Zr2Sn2SeS7, sheet by PBEsol -> energy of mixing from ZrSnS4 and ZrSnSe4 as such sheets -4.585 meV/atom